At the DFT (PBEsol) level, the band of the antisymmetric Si-O stretch of O bonded to two Si (one mode per cell) at the reacting site after the step O-H* + SiH2I2 → O-SiH2I* + HI on amorphous SiO2 with 4.1 OH per nm² (1.5 nm² cell) (remark: such values missed their lab check in r2SCAN+rVV10; one small patch, and a learned potential made the glass; the product may have lower forms) shows a ν̃_harm of 1130 cm^-1.
According to rev-vdW-DF2, the band of the bend of H bonded to two Si (one mode per cell) at the reacting site after the step SiH2CH3* → SiH* + CH4(g) (at two bonded surface atoms (Si-SiH2CH3 and Si-H)) on otherwise H-covered Si(110) (1.3 nm² cell) (remark: the product may have lower forms) has a ν̃_harm of 650 cm^-1.
According to PBEsol at r2SCAN's lattice, the magnesium–carbon complex (MgSi–CSi) in β-silicon nitride (charge 0, C1 symmetry, local vibrational mode: the highest of 4 found about its light atoms, mainly a stretch of N-C) (remark: further local modes may be missing) has a ν_harm of 1458 cm^-1.
According to ωB97X-D3(BJ), gaseous AsO2H⁺ (doublet, cation of: hydridodioxoarsenic) has a mode 1 harmonic frequency (6 modes sorted low to high) of 239 cm^-1, a mode 2 harmonic frequency (6 modes sorted low to high) of 449 cm^-1, a mode 3 harmonic frequency (6 modes sorted low to high) of 718 cm^-1, a mode 4 harmonic frequency (6 modes sorted low to high) of 795 cm^-1, a mode 5 harmonic frequency (6 modes sorted low to high) of 1122 cm^-1 and a mode 6 harmonic frequency (6 modes sorted low to high) of 2281 cm^-1.
According to HSE06 at r2SCAN's lattice, the hydrogen–oxygen complex (Hᵢ–O(C)) in 4H-silicon carbide (4H polytype, charge +1, C1 symmetry, local vibrational mode: the 3rd highest of 4, a bend or wag of H across its bonds to Si and Si) (remark: the structure may be metastable in r2SCAN; may lie within the host's longitudinal optical band) has a ν_harm of 997 cm^-1.
According to rev-vdW-DF2, the band of the antisymmetric deformation of CH3 bonded to Si (6 modes per cell) at the reacting site after the step O-H* + SiMe3(NMe2) → O-SiMe3* + HNMe2 on amorphous Al₂O₃ surface carrying 7.2 × 10¹⁴ OH/cm² (1.1 nm² cell) (remark: such values missed their lab check in r2SCAN+rVV10; one small patch, and a learned potential made the glass; the product may have lower forms) has an intensity-weighted mean harmonic frequency of 1411 cm^-1.
According to DFT (r2SCAN), the hydrogen–zirconium complex (Hᵢ–Zr(Hf)) in monoclinic hafnia (P2₁/c) (charge +1, C1 symmetry, local vibrational mode: the highest of 2, mainly a stretch of O-H) has a ν_harm of 3488 cm^-1, a harmonic frequency with the defect's H replaced by D of 2536 cm^-1 and a harmonic wavenumber after ¹⁶O → ¹⁸O isotopic substitution of one oxygen atom 0.98 Å from the defect's hydrogen of 3478 cm^-1.
At the DFT (r2SCAN) level, the hydrogen–beryllium complex (Hᵢ–Be(Ga)) in zincblende gallium arsenide (F4̄3m) (charge 0, C3v symmetry, local vibrational mode: the 4th highest of 4) shows a ν_harm of 328 cm^-1.